{"compound": "F-43m 3C-SiC with Mn impurities filling 3.12% of the C sites (N_Mn = 1.5×10²¹ cm⁻³)", "system": "periodic array of neutral dopants, undoped r2SCAN lattice, site symmetry m, no SOC", "method": "TASK on r²SCAN geometries", "remark": "not checked against measurements; another form is close in energy, and other methods may prefer it", "computed average energy of the next-to-lowest minority-spin dopant-induced band in the gap, from the valence band edge [eV]": 1.46, "computed E_bottom of the second-lowest minority-spin in-gap impurity band measured from the VBM [eV]": 1.30, "computed E_max of the second-lowest minority-spin gap-state band above the VB edge [eV]": 1.52, "occupation of the second minority-spin in-gap impurity band counted up from the lowest [%]": 100, "share of the second-lowest minority-spin impurity band in the gap residing on Mn [%]": 60, "site-projected weight on the neighbors of Mn (second in-gap impurity band from the bottom, minority spin) [%]": 14}